Compound & Case & Theory & Remark & Stable charge state with the Fermi level at the valence band maximum of bixbyite In$_2$O$_3$ [e] & q$_{stable}$ (E$_F$ = E$_{CBM}$ of bixbyite In$_2$O$_3$) [e] \\
\hline
V_O near the interface of an amorphous Al$_2$O$_3$ layer on bixbyite In$_2$O$_3$(001) & distance into bixbyite In$_2$O$_3$ from interface 2: 2.5 Å, site with 4 In bonds & HISS & one site in one model; shallow levels aren't counted & 2 & 0.00 \\